First-principles data

[PBEsol] Zn12As7Te2 (C2/m): net magnetic moment = 0.0 μB per atom
[r2SCAN] Ta29AsN50 (Cm): density = 9.79 g/cm³, energy above competing phases = 56 meV/atom, cohesive energy = 7.09 eV/atom
[r2SCAN] Ti9Mg6N16 (R-3m): density = 4.27 g/cm³, energy above competing phases = 19 meV/atom, cohesive energy = 5.74 eV/atom
[r2SCAN] (1 1 0)-oriented Co2WTiGe2 surface (I-42d) (remark: on (110), with the saddle 0.95 eV below the gas): barrier to splitting gaseous NH3 in r2SCAN = 0.00 eV
[r2SCAN] AlSiCN (P3m1): formation energy = -0.9 eV per atom
[the study of a defect (r²SCAN, against HSE06's band edges)] cubic AlSb, H(i) center: defect's formation energy in mid-gap, under the growth that favours it = 1.74 eV
[r2SCAN] (30-31)-oriented PbAgSc6 surface (P-6m2): surface energy = 1.2 J/m²
[r2SCAN] Pb2ZrO6 (Pbcn), (010) surface, on: anion: adsorption energy of H on an anion = -1.54 eV
[r²SCAN+U] CrNaF6 (R-3): density = 2.88 g/cm³, energy above competing phases = -30 meV/atom
[r2SCAN] TiBaO3 (Cmcm): formation energy = -3.3 eV per atom [experiment: TiBaO3 (P4mm): formation enthalpy = -1659.8 kJ/mol, or -3.4405 eV/atom (298 K)]
[r2SCAN] Al2Rh3S (I4/mmm): net magnetic moment = 0.0 μB per atom
[r2SCAN] (0 0 1)-oriented Ru7Sr4P8 surface (P42/mmc): surface energy = 0.8 J/m²
[r2SCAN] gamma-Ge3N4 (Fd-3m): binding energy of a hydrogen-like donor = 28.3 meV, orbital radius of a hydrogen-like donor = 16.7 Å, static permittivity that screens a point charge = 15.0
[r²SCAN+rVV10] (0 0 1)-oriented CdZn3OHSe3Cl surface (P21/m): semilocal ionisation energy = 6.84 eV, semilocal electron affinity = 4.93 eV
[PBEsol] PdCaGe3 (Pm-3n): computed band gap = 0.0 eV
[r²SCAN+rVV10, with faces that a learned potential relaxed and DFT didn't] Ru4TiBa6KO18 (P-3m1), face: (0 0 1): formation energy of a 5 nm particle, from slabs that a learned potential relaxed and DFT didn't = -2.259 eV per atom